PbMgO₂ (P4/nmm) by AM05 (remark: doubtful) → hole effective mass (harmonic mean over directions) 0.729 m_0
InGa₃N₄ (P3m1) by DFT (PBE) → elastic-constant Debye temperature TD 522.0 K